PBEsol ΔSCF on r²SCAN+rVV10 geometries predicts that a surface Hf atom (bonded to 7 O; 1.5 Å below the surface's top heavy atom; one of 4 alike) of hydroxylated (001) face of monoclinic-phase HfO2 bearing 7.6 bridging OH groups per square nanometer (remark: its lab check passed, but had no case like this; less sure for a transition metal in a compound) has a ΔBE(Hf 4f7/2) vs. the substrate peak of 0.15 eV.